First-principles data

Q: What does r²SCAN give for La$_2$Fe$_2$Co$_{12}$Pt$_3$ (space group R3m, No. 160)?
A: The heat of formation is -0.22 eV per atom.

Q: What does r²SCAN+U give for CsCrO3Br (space group C2/m)?
A: The heat of formation is -1.70 eV per atom.

Q: What does HSE06 give for LiBO$_2$ (lithium metaborate) (space group C222, No. 21)?
A: The heat of formation is -2.40 eV per atom.
In experiments on LiBO2 (P21/c), the formation enthalpy is -246.7 kcal/mol (298 K).

Q: What does r²SCAN give for LiGdTe$_2$ (space group R$\bar{3}$m, No. 166)?
A: The heat of formation is -1.51 eV per atom.

Q: What does r²SCAN give for AgTaO$_3$ (silver tantalate) (space group P$\bar{6}$2m, No. 189)?
A: The heat of formation is -2.21 eV per atom.

Task: estimate the r²SCAN+U+rVV10 result for Cs$_2$MnTiBr$_6$ (space group P4/mmm, No. 123).
Answer: heat of formation -1.67 eV per atom

Q: What does r²SCAN give for Na$_2$CaHg$_3$Tl$_3$ (space group P6$_3$/mcm, No. 193)?
A: The heat of formation is -0.27 eV per atom.

Q: What does r²SCAN give for YAlB2O6 (space group C2/c)?
A: The heat of formation is -3.13 eV per atom.